First-principles data

Crystal  Symmetry  System  Theory  Remark  Surface formation energy [J/m^2]
Y₅GeTe₄(001) surface  #87  12.0 Å film  r²SCAN  -  0.5
SnGe₃(11-20) surface  #148  10.3 Å film  MS-B86bl  doubtful: it includes the strain energy of another functional's geometry  0.5
MAX-phase GaV₂C(10-10) surface  -  12.6 Å film  PET-OMat-S (machine-learned potential)  -  2.8
Sc₂Se₃(001) surface  #70  11.4 Å film  N12  doubtful: it includes the strain energy of another functional's geometry  0.3
VCaGe₃(10-10) surface  #194  10.6 Å film  HISS  doubtful: it includes the strain energy of another functional's geometry  0.9
Ag₂SeO₄(001) surface  #70  6.3 Å film  HISS  doubtful: it includes the strain energy of another functional's geometry  0.3
Ru₃Nb₂Ti(10-10) surface  #164  7.6 Å film  HISS  doubtful: it includes the strain energy of another functional's geometry  2.7
Ag₅Au(101) surface  #123  11.2 Å film  EAM (force field)  -  1.1
Ta3W2Mo  Cmmm  (010) surface, 6.8 Å film  HSE06  doubtful: it includes the strain energy of another functional's geometry  3.2
Ca₂Ge₃O₈(110) surface  #12  10.3 Å film  rigid-ion Morse (force field)  -  1.3
Sn₃Ni₃Au(010) surface  #8  6.0 Å film  r2SCAN+rVV10  doubtful: it includes the strain energy of another functional's geometry  1.4
GaOsNbMg(110) surface  #216  19.9 Å film  MACE-MPA-0 (machine-learned potential)  -  1.6
InPd₂BaGe(100) surface  #129  6.7 Å film  r²SCAN  -  0.8
In2Al3P2As3  C2  (100) surface, 4.5 Å film  HISS  doubtful: it includes the strain energy of another functional's geometry  1.3
In₂AsSb(110) surface  #26  7.7 Å film  PET-OMAD-S+D3(BJ) (machine-learned potential)  -  0.6
TaRhP  Pnma  (001) surface, 14.3 Å film  PET-MAD-S 1.6 (machine-learned potential)  -  2.2